According to r2SCAN meta-GGA, Y2NpN4 (Pbam) has a 4d orbital population per Y atom (occupied states) of 1.5, a DOS-weighted average of E − E_VBM over occupied Y 4d states of -2.68 eV, a 6d orbital population per Np atom (occupied states) of 1.9, a DOS-weighted average of E − E_VBM over occupied Np 6d states of -3.30 eV, a 5f orbital population per Np atom (occupied states) of 3.8 and a DOS-weighted average of E − E_VBM over occupied Np 5f states of -1.30 eV.